Relaxed structures from a DFT study of interstitial N at the Si core of the Frank partial of vacancy type in SiC (P63mc)

They can include metastable forms and reference structures, such as a clean host or a free molecule. Learned potentials proposed many of the starting structures, and made any amorphous part.

The defect in the dipole's cell (C360NSi360, charge +1), relaxed in r2SCAN:
721
Lattice="15.9459 -19.0004 0.0069 16.0182 19.0004 0.1043 0 0 12.3107" pbc="T T T"
Si 21.266 -10.883 0.046
C 15.935 -9.074 0.032
Si 19.473 -8.435 0.048
C 14.192 -6.49 0.049
C 21.252 -8.994 0.053
Si 24.798 -8.039 0.067
C 19.477 -6.546 0.068
Si 15.977 -5.932 0.065
Si 21.233 -5.87 0.072
C 16.022 -4.06 0.096
C 21.244 -4.001 0.086
C 10.706 -3.71 0.066
Si 17.783 -3.443 0.097
Si 12.544 -3.337 0.098
C 17.855 -1.567 0.125
Si 21.328 -0.951 0.117
Si 16.113 -0.937 0.141
Si 19.446 1.562 0.15
C 8.988 2.866 0.119
C 19.477 3.428 0.131
Si 21.229 4.016 0.094
Si 16.015 4.064 0.137
C 10.688 5.608 0.114
Si 7.12 5.749 0.067
C 16.005 5.935 0.115
C 21.271 5.858 0.101
Si 12.454 6.379 0.115
Si 17.761 6.581 0.105
C 7.129 7.657 0.066
C 12.468 8.257 0.096
C 17.766 8.468 0.088
Si 10.659 8.686 0.088
Si 15.988 9.084 0.09
C 10.663 10.568 0.071
C 12.686 -1.511 0.177
Si 10.975 -0.869 0.229
C 16.098 0.93 0.162
C 21.199 0.897 0.185
Si 14.366 1.553 0.19
C 14.283 3.413 0.152
Si 10.728 3.749 0.15
C 11.039 0.919 0.287
Si 9.219 1.025 0.395
Si 6.359 0.231 1.225
C 7.998 -3.32 1.409
Si 4.462 -2.305 1.424
C 4.499 -0.357 1.351
Si 0.812 0.326 1.432
C 16.796 -16.751 1.478
C 18.624 -14.198 1.524
C 13.234 -14.041 1.513
Si 15.038 -13.488 1.522
C 15.042 -11.57 1.548
C 9.725 -11.114 1.525
Si 13.287 -10.824 1.541
C 7.944 -8.393 1.507
Si 11.513 -8.151 1.543
C 6.165 -5.676 1.481
Si 7.97 -5.225 1.466
C 2.633 -2.902 1.452
C 30.925 -0.305 1.547
C 25.008 0.53 1.533
C 6.353 2.286 1.482
Si 2.676 2.881 1.475
Si 20.412 -13.516 1.55
C 20.404 -11.586 1.576
Si 18.611 -10.995 1.564
C 18.598 -9.095 1.581
C 13.265 -8.933 1.557
C 23.925 -8.743 1.605
Si 16.829 -8.457 1.577
Si 22.118 -8.304 1.597
C 16.84 -6.567 1.6
C 22.116 -6.435 1.609
C 11.517 -6.269 1.558
Si 18.605 -5.94 1.609
Si 13.336 -5.834 1.59
Si 23.866 -5.71 1.605
C 18.636 -4.065 1.632
C 13.393 -3.984 1.633
C 23.84 -3.889 1.605
Si 15.175 -3.419 1.641
Si 20.384 -3.418 1.631
Si 9.815 -3.012 1.608
Si 25.49 -2.962 1.604
C 29.116 -2.933 1.581
Si 24.161 -1.121 1.588
Si 27.181 0.561 1.562
C 27.358 2.519 1.593
Si 29.201 3.025 1.596
Si 8.038 3.31 1.632
Si 23.899 3.742 1.611
C 8.031 5.221 1.619
C 23.926 5.6 1.615
C 18.633 5.94 1.647
Si 25.752 5.989 1.616
Si 9.776 6.101 1.645
Si 20.405 6.52 1.635
C 9.798 7.985 1.629
Si 7.983 8.378 1.608
C 15.121 8.427 1.633
C 20.415 8.394 1.622
Si 23.994 8.719 1.617
Si 13.326 8.947 1.631
Si 18.652 9.084 1.624
C 13.318 10.847 1.612
C 18.642 10.978 1.609
Si 11.508 11.306 1.609
Si 22.203 11.415 1.606
Si 16.858 11.637 1.608
C 11.494 13.225 1.602
C 16.844 13.557 1.591
Si 13.219 14.089 1.592
Si 18.641 14.174 1.583
Si 14.983 16.754 1.567
C 15.269 -1.553 1.684
C 20.461 -1.551 1.653
Si 13.54 -0.915 1.713
Si 18.701 -0.947 1.665
C 13.559 0.928 1.745
C 18.638 0.927 1.69
Si 16.908 1.566 1.698
Si 21.756 1.614 1.71
C 11.674 3.323 1.701
C 16.879 3.443 1.678
C 22.071 3.36 1.662
Si 13.4 3.994 1.689
Si 18.616 4.073 1.666
C 13.368 5.845 1.658
Si 15.119 6.543 1.652
C 9.948 -1.18 1.797
Si 11.819 1.509 1.801
C 8.763 -0.07 2.044
C 7.284 -0.561 2.612
Si 7.181 -2.511 2.903
Si 3.577 0.307 2.923
C 14.068 -16.685 3.019
Si 15.896 -16.091 3.023
Si 8.846 -7.852 3.045
C 8.831 -5.954 3.022
Si 5.314 -4.947 3.012
C 5.348 -3.004 2.973
C 1.733 -0.323 2.963
C 3.595 2.24 3.005
Si 5.41 2.91 3.03
C 15.924 -14.167 3.055
Si 17.723 -13.551 3.067
Si 12.391 -13.296 3.058
C 17.721 -11.633 3.096
C 12.383 -11.386 3.077
Si 15.947 -10.966 3.09
Si 21.266 -10.882 3.123
Si 10.635 -10.576 3.067
C 15.936 -9.071 3.109
C 21.252 -8.994 3.131
C 10.598 -8.685 3.075
Si 14.178 -8.367 3.103
Si 19.473 -8.434 3.126
Si 24.799 -8.034 3.145
C 14.193 -6.489 3.127
C 19.477 -6.545 3.146
C 24.8 -6.162 3.144
Si 15.978 -5.931 3.143
Si 10.659 -5.574 3.096
Si 26.517 -5.245 3.148
C 10.706 -3.709 3.143
Si 22.986 -3.323 3.149
C 26.487 -3.305 3.145
Si 28.177 -2.334 3.118
C 23.119 -1.441 3.126
C 28.157 -0.265 3.055
Si 30.021 0.361 3.079
C 5.388 4.874 3.082
Si 7.12 5.75 3.145
C 7.129 7.657 3.144
C 10.663 10.569 3.148
C 21.305 10.845 3.147
Si 14.174 11.557 3.148
Si 19.539 11.589 3.145
C 14.15 13.497 3.132
C 19.53 13.507 3.126
Si 15.932 14.19 3.127
C 15.912 16.119 3.108
Si 17.736 16.752 3.094
Si 21.233 -5.867 3.151
C 16.025 -4.058 3.175
C 21.244 -3.999 3.165
Si 17.786 -3.44 3.178
Si 12.544 -3.337 3.176
C 17.862 -1.562 3.21
Si 16.119 -0.936 3.224
Si 21.334 -0.948 3.188
C 21.192 0.909 3.237
Si 19.433 1.567 3.228
C 8.988 2.866 3.197
C 24.703 3.053 3.161
Si 26.571 3.33 3.151
C 14.285 3.412 3.232
C 19.469 3.431 3.207
Si 10.729 3.749 3.228
Si 21.22 4.023 3.222
Si 16.018 4.063 3.218
C 26.604 5.241 3.154
C 10.688 5.608 3.192
C 16.006 5.934 3.194
C 21.269 5.861 3.174
Si 23.077 6.318 3.155
Si 12.454 6.38 3.193
Si 17.762 6.58 3.186
C 23.077 8.192 3.154
C 12.467 8.258 3.174
C 17.767 8.468 3.167
Si 10.658 8.687 3.166
Si 21.322 8.957 3.158
Si 15.988 9.084 3.168
C 15.974 10.985 3.15
C 12.686 -1.511 3.255
Si 10.975 -0.869 3.307
C 16.112 0.932 3.252
Si 24.691 1.223 3.293
Si 14.373 1.553 3.274
C 11.039 0.919 3.365
Si 9.219 1.025 3.473
Si 6.359 0.231 4.303
C 4.499 -0.356 4.429
Si 7.969 -5.225 4.543
C 7.998 -3.319 4.486
C 2.633 -2.9 4.531
Si 4.461 -2.304 4.502
Si 0.813 0.327 4.515
C 16.8 -16.748 4.557
C 18.626 -14.196 4.602
C 13.255 -14.021 4.59
Si 15.05 -13.475 4.599
Si 20.413 -13.515 4.628
C 15.049 -11.562 4.625
C 9.728 -11.108 4.604
Si 18.612 -10.993 4.642
Si 13.29 -10.821 4.619
C 13.265 -8.931 4.635
C 7.944 -8.392 4.583
Si 11.513 -8.15 4.619
C 11.517 -6.268 4.635
C 6.165 -5.676 4.559
C 30.927 -0.301 4.635
C 25.674 0.33 4.578
Si 27.447 0.51 4.631
C 6.353 2.287 4.56
Si 2.677 2.882 4.553
Si 14.988 16.757 4.647
C 20.404 -11.585 4.654
C 18.598 -9.093 4.659
C 23.925 -8.742 4.682
Si 16.83 -8.455 4.655
Si 22.118 -8.303 4.675
C 16.842 -6.565 4.679
C 22.116 -6.434 4.687
Si 18.608 -5.937 4.688
Si 13.336 -5.834 4.668
Si 23.866 -5.704 4.684
C 18.642 -4.06 4.712
C 13.393 -3.984 4.711
C 23.84 -3.887 4.685
Si 15.176 -3.419 4.719
Si 20.394 -3.406 4.713
Si 9.815 -3.012 4.685
Si 25.462 -2.915 4.681
C 29.125 -2.931 4.661
C 20.483 -1.534 4.741
Si 24.159 -0.992 4.662
N 23.479 0.873 4.677
C 27.439 2.543 4.67
Si 29.238 3.051 4.674
Si 8.038 3.31 4.71
C 22.061 3.371 4.741
Si 23.873 3.777 4.692
C 8.031 5.221 4.696
C 23.927 5.625 4.691
C 13.368 5.845 4.736
C 18.636 5.936 4.728
Si 25.753 5.996 4.695
Si 9.776 6.101 4.723
Si 15.119 6.543 4.73
Si 20.408 6.517 4.721
C 9.798 7.986 4.706
Si 7.982 8.379 4.685
C 15.121 8.428 4.71
C 20.416 8.393 4.7
Si 23.994 8.72 4.694
Si 13.326 8.948 4.709
Si 18.652 9.083 4.702
C 13.318 10.848 4.69
C 18.642 10.978 4.687
Si 11.509 11.309 4.684
Si 22.202 11.416 4.684
Si 16.858 11.637 4.686
C 11.497 13.227 4.674
C 16.844 13.558 4.669
Si 13.222 14.091 4.669
Si 18.641 14.176 4.661
C 15.27 -1.553 4.762
Si 13.541 -0.916 4.792
Si 18.721 -0.944 4.752
C 13.56 0.927 4.823
C 18.693 0.93 4.795
Si 16.94 1.567 4.789
Si 21.941 1.552 4.797
C 11.675 3.323 4.779
C 16.885 3.442 4.759
Si 13.401 3.994 4.767
Si 18.622 4.067 4.757
C 9.947 -1.18 4.874
Si 11.82 1.508 4.879
C 8.762 -0.07 5.122
C 7.283 -0.561 5.69
Si 24.772 1.207 5.944
Si 7.181 -2.511 5.981
C 1.733 -0.322 6.046
Si 3.576 0.308 6.003
C 14.076 -16.684 6.105
Si 15.899 -16.09 6.106
C 15.927 -14.166 6.133
Si 17.724 -13.55 6.146
Si 12.394 -13.294 6.132
Si 10.638 -10.572 6.144
Si 8.846 -7.851 6.122
C 8.831 -5.953 6.1
Si 5.314 -4.946 6.09
C 5.347 -3.003 6.051
C 3.595 2.24 6.084
Si 5.41 2.91 6.108
C 17.722 -11.632 6.174
C 12.385 -11.384 6.154
Si 15.948 -10.965 6.169
Si 21.266 -10.882 6.201
C 15.936 -9.071 6.188
C 21.252 -8.994 6.208
C 10.599 -8.682 6.152
Si 14.178 -8.366 6.181
Si 19.473 -8.433 6.204
Si 24.799 -8.035 6.221
C 14.193 -6.488 6.204
C 19.479 -6.544 6.224
C 24.802 -6.163 6.22
Si 15.979 -5.93 6.221
Si 21.234 -5.865 6.228
Si 10.659 -5.574 6.174
Si 26.52 -5.246 6.214
C 21.249 -3.997 6.246
C 10.706 -3.71 6.22
Si 22.993 -3.32 6.227
C 26.494 -3.308 6.209
Si 28.187 -2.334 6.202
C 23.143 -1.441 6.233
C 28.192 -0.272 6.196
Si 30.033 0.358 6.198
C 24.713 3.036 6.195
Si 26.582 3.33 6.211
C 5.388 4.874 6.16
C 26.608 5.243 6.228
Si 7.12 5.75 6.223
Si 23.075 6.327 6.232
C 7.129 7.657 6.221
C 23.077 8.199 6.232
C 17.767 8.467 6.245
Si 10.659 8.687 6.243
Si 21.322 8.959 6.237
Si 15.988 9.084 6.245
C 10.664 10.569 6.224
C 21.304 10.847 6.224
C 15.974 10.985 6.228
Si 14.174 11.557 6.225
Si 19.538 11.589 6.222
C 14.15 13.498 6.211
C 19.53 13.508 6.203
Si 15.932 14.19 6.206
C 15.912 16.12 6.189
Si 17.736 16.753 6.173
C 16.026 -4.058 6.252
Si 17.788 -3.439 6.256
Si 12.544 -3.338 6.253
C 17.865 -1.562 6.287
C 12.685 -1.512 6.332
Si 16.123 -0.937 6.301
Si 21.361 -0.917 6.289
C 16.119 0.93 6.327
Si 14.379 1.552 6.349
C 8.987 2.866 6.274
C 14.287 3.412 6.309
C 19.482 3.427 6.295
Si 10.729 3.749 6.305
Si 21.235 4.002 6.295
Si 16.02 4.062 6.298
C 10.688 5.608 6.269
C 16.006 5.934 6.272
C 21.272 5.855 6.26
Si 12.453 6.38 6.271
Si 17.763 6.579 6.265
C 12.467 8.258 6.251
Si 10.975 -0.87 6.384
C 11.038 0.918 6.442
C 21.284 0.93 6.389
Si 19.527 1.559 6.356
Si 9.218 1.025 6.551
Si 6.358 0.231 7.382
C 4.498 -0.356 7.508
C 16.799 -16.749 7.639
C 6.165 -5.675 7.636
Si 7.969 -5.225 7.621
C 7.998 -3.32 7.564
C 2.632 -2.9 7.61
Si 4.461 -2.305 7.58
Si 0.815 0.326 7.603
C 25.312 0.426 7.584
C 6.352 2.286 7.638
Si 2.677 2.881 7.633
C 18.625 -14.197 7.681
C 13.241 -14.036 7.667
Si 15.042 -13.485 7.676
Si 20.412 -13.515 7.707
C 15.045 -11.568 7.702
C 20.404 -11.586 7.732
C 9.731 -11.104 7.681
Si 18.611 -10.994 7.72
Si 13.289 -10.822 7.697
C 18.598 -9.094 7.737
C 13.265 -8.931 7.713
Si 16.83 -8.456 7.734
C 7.945 -8.39 7.661
Si 11.513 -8.149 7.697
C 11.517 -6.268 7.713
Si 13.336 -5.834 7.745
C 29.122 -2.935 7.745
Si 24.227 -1.122 7.723
C 30.935 -0.304 7.732
Si 27.248 0.518 7.686
C 27.387 2.516 7.743
Si 29.21 3.029 7.748
Si 23.89 3.778 7.747
C 11.495 13.225 7.749
C 16.843 13.558 7.747
Si 13.221 14.089 7.749
Si 18.641 14.175 7.739
Si 14.988 16.755 7.73
C 23.925 -8.744 7.759
Si 22.118 -8.305 7.752
C 16.842 -6.566 7.757
C 22.117 -6.436 7.764
Si 18.608 -5.937 7.765
Si 23.868 -5.715 7.762
C 18.642 -4.061 7.789
C 13.393 -3.984 7.788
C 23.846 -3.898 7.764
Si 15.175 -3.42 7.796
Si 20.392 -3.404 7.788
Si 9.815 -3.012 7.763
Si 25.501 -2.981 7.758
C 15.268 -1.554 7.837
C 20.481 -1.537 7.819
Si 18.721 -0.941 7.829
Si 8.038 3.31 7.787
C 16.887 3.441 7.837
C 22.094 3.36 7.826
Si 13.401 3.994 7.843
Si 18.627 4.064 7.831
C 8.031 5.221 7.774
C 23.938 5.629 7.752
C 13.368 5.845 7.813
C 18.636 5.936 7.805
Si 25.759 6 7.769
Si 9.776 6.101 7.8
Si 15.119 6.543 7.807
Si 20.409 6.516 7.795
C 9.798 7.985 7.784
Si 7.983 8.377 7.762
C 15.121 8.427 7.788
C 20.416 8.394 7.778
Si 23.996 8.723 7.77
Si 13.326 8.947 7.786
Si 18.653 9.083 7.78
C 13.318 10.847 7.767
C 18.642 10.979 7.764
Si 11.509 11.306 7.76
Si 22.203 11.416 7.761
Si 16.858 11.637 7.764
Si 13.541 -0.916 7.867
C 13.56 0.926 7.897
C 18.685 0.927 7.872
Si 16.945 1.565 7.864
C 11.674 3.323 7.855
C 9.947 -1.18 7.952
Si 11.82 1.508 7.954
Si 22.173 1.517 7.99
C 8.762 -0.07 8.199
C 7.283 -0.561 8.767
Si 24.488 1.262 9.037
C 5.348 -3.004 9.129
Si 7.181 -2.511 9.058
C 1.732 -0.324 9.129
Si 3.576 0.307 9.084
C 14.052 -16.691 9.181
Si 15.886 -16.096 9.182
C 15.919 -14.171 9.211
Si 17.719 -13.554 9.223
Si 12.388 -13.298 9.209
C 12.385 -11.386 9.231
Si 15.945 -10.968 9.246
Si 10.639 -10.571 9.222
C 10.599 -8.682 9.23
Si 8.846 -7.852 9.201
C 8.831 -5.953 9.178
Si 5.314 -4.947 9.168
C 28.079 -0.272 9.247
C 3.594 2.239 9.163
Si 5.41 2.91 9.186
C 5.387 4.873 9.238
C 17.719 -11.635 9.252
Si 21.266 -10.883 9.279
C 15.935 -9.073 9.265
C 21.252 -8.995 9.286
Si 14.177 -8.367 9.259
Si 19.473 -8.434 9.282
Si 24.799 -8.04 9.301
C 14.192 -6.49 9.282
C 19.479 -6.545 9.301
C 24.801 -6.17 9.301
Si 15.977 -5.932 9.298
Si 21.235 -5.867 9.304
Si 10.658 -5.574 9.252
Si 26.522 -5.266 9.299
C 16.024 -4.06 9.329
C 21.249 -3.998 9.32
C 10.706 -3.71 9.298
Si 17.785 -3.442 9.331
Si 12.543 -3.338 9.331
Si 22.991 -3.321 9.297
C 26.495 -3.334 9.298
Si 28.166 -2.338 9.278
C 23.151 -1.417 9.287
Si 29.981 0.356 9.26
C 24.704 3.083 9.274
Si 26.554 3.32 9.287
C 26.605 5.242 9.304
C 10.687 5.608 9.347
Si 7.12 5.749 9.3
C 16.005 5.934 9.349
C 21.274 5.853 9.332
Si 23.076 6.326 9.3
Si 12.453 6.379 9.348
Si 17.762 6.579 9.339
C 7.129 7.657 9.299
C 23.078 8.199 9.307
C 12.468 8.257 9.329
C 17.766 8.468 9.322
Si 10.659 8.686 9.32
Si 21.322 8.959 9.312
Si 15.988 9.084 9.323
C 10.664 10.567 9.302
C 21.305 10.846 9.302
C 15.974 10.985 9.306
Si 14.174 11.556 9.304
Si 19.539 11.589 9.3
C 14.149 13.496 9.291
C 19.53 13.507 9.281
Si 15.931 14.189 9.285
C 15.91 16.118 9.27
Si 17.735 16.751 9.253
C 17.858 -1.566 9.36
C 12.685 -1.512 9.408
Si 16.118 -0.938 9.375
Si 21.352 -0.919 9.362
C 16.109 0.929 9.398
Si 14.373 1.552 9.424
Si 19.524 1.555 9.413
C 8.987 2.866 9.351
C 14.285 3.412 9.386
C 19.485 3.425 9.369
Si 10.728 3.749 9.382
Si 21.241 3.997 9.355
Si 16.018 4.063 9.371
Si 10.974 -0.869 9.461
C 11.037 0.919 9.518
C 21.259 0.916 9.479
Si 9.218 1.025 9.627
Si 6.36 0.23 10.459
C 7.998 -3.32 10.642
C 4.501 -0.357 10.585
C 16.789 -16.752 10.715
C 13.235 -14.04 10.745
C 7.944 -8.393 10.74
C 6.165 -5.676 10.714
Si 7.97 -5.225 10.699
C 2.634 -2.902 10.687
Si 4.462 -2.306 10.657
Si 0.799 0.325 10.676
C 25.252 0.453 10.66
C 6.353 2.286 10.715
Si 2.673 2.879 10.71
C 18.622 -14.199 10.758
Si 15.036 -13.488 10.754
Si 20.411 -13.517 10.784
C 15.042 -11.571 10.78
C 20.403 -11.586 10.809
C 9.731 -11.105 10.757
Si 18.61 -10.995 10.797
Si 13.287 -10.824 10.775
C 18.598 -9.095 10.814
C 13.264 -8.933 10.791
C 23.925 -8.745 10.837
Si 16.829 -8.458 10.811
Si 22.118 -8.306 10.829
Si 11.512 -8.151 10.776
C 16.84 -6.568 10.834
C 22.116 -6.436 10.841
C 11.516 -6.269 10.791
Si 18.606 -5.94 10.842
Si 13.335 -5.834 10.823
Si 23.865 -5.714 10.838
C 23.84 -3.893 10.838
Si 9.815 -3.012 10.841
Si 25.495 -2.98 10.837
C 29.11 -2.93 10.823
Si 24.217 -1.115 10.802
C 30.893 -0.307 10.801
Si 27.182 0.528 10.758
C 27.368 2.516 10.82
Si 29.194 3.025 10.825
Si 23.879 3.802 10.82
C 23.933 5.642 10.833
Si 25.758 6 10.844
Si 7.983 8.376 10.84
Si 23.995 8.718 10.849
C 13.319 10.845 10.845
C 18.642 10.978 10.842
Si 11.51 11.302 10.841
Si 22.203 11.415 10.839
Si 16.858 11.636 10.841
C 11.496 13.218 10.833
C 16.844 13.556 10.825
Si 13.218 14.088 10.827
Si 18.642 14.174 10.816
Si 14.975 16.753 10.807
C 18.638 -4.065 10.865
C 13.392 -3.985 10.865
Si 15.174 -3.42 10.873
Si 20.387 -3.414 10.862
C 15.266 -1.555 10.913
C 20.47 -1.549 10.887
Si 13.538 -0.916 10.944
Si 18.71 -0.948 10.898
C 18.66 0.922 10.927
Si 16.924 1.566 10.933
Si 8.038 3.31 10.865
C 11.673 3.323 10.933
C 16.883 3.442 10.912
C 22.085 3.367 10.898
Si 13.399 3.994 10.92
Si 18.623 4.067 10.896
C 8.031 5.221 10.852
C 13.368 5.845 10.891
C 18.636 5.938 10.881
Si 9.776 6.101 10.878
Si 15.118 6.543 10.884
Si 20.41 6.517 10.865
C 9.798 7.985 10.862
C 15.122 8.427 10.865
C 20.417 8.393 10.855
Si 13.327 8.946 10.864
Si 18.653 9.083 10.857
C 9.948 -1.18 11.03
C 13.555 0.927 10.973
Si 11.817 1.509 11.031
Si 22.156 1.524 11.037
C 8.763 -0.07 11.277
C 7.285 -0.561 11.845
Si 7.182 -2.511 12.136
Si 24.43 1.281 12.118
Si 5.314 -4.947 12.245
C 5.349 -3.004 12.206
C 1.733 -0.325 12.197
Si 3.577 0.306 12.156
C 3.594 2.238 12.238
C 14.043 -16.692 12.257
Si 15.883 -16.096 12.259
C 15.917 -14.172 12.289
Si 17.718 -13.555 12.301
Si 12.384 -13.301 12.288
C 17.718 -11.636 12.329
C 12.382 -11.389 12.31
Si 15.944 -10.97 12.324
Si 10.636 -10.575 12.301
C 10.598 -8.684 12.309
Si 14.177 -8.368 12.336
Si 8.846 -7.853 12.278
C 8.831 -5.954 12.256
Si 10.658 -5.574 12.33
C 28.012 -0.268 12.331
Si 29.967 0.361 12.341
Si 5.41 2.909 12.263
C 24.689 3.086 12.346
C 5.387 4.873 12.315
C 15.91 16.116 12.342
Si 17.735 16.75 12.327
C 24.799 -6.168 12.377
Si 26.519 -5.266 12.379
Si 22.984 -3.326 12.375
C 26.486 -3.334 12.375
Si 28.15 -2.34 12.359
C 23.126 -1.423 12.355
Si 26.543 3.319 12.36
C 26.599 5.237 12.383
Si 23.079 6.318 12.386
C 23.078 8.192 12.389
Si 21.323 8.957 12.391
C 21.305 10.845 12.38
C 15.974 10.984 12.383
Si 14.174 11.555 12.381
Si 19.539 11.588 12.378
C 14.149 13.495 12.366
C 19.531 13.506 12.359
Si 15.932 14.188 12.36
